Computed values

| crystal | symmetry | functional | calculated minimum direct band gap [eV] | crystal density [g cm⁻³] | signed distance to the hull of all other phases (positive above) [meV/atom] |
|---|---|---|---|---|---|
| CuCdSi3As5 | #1 | HSE06 | 1.34 | 4.81 | 17 |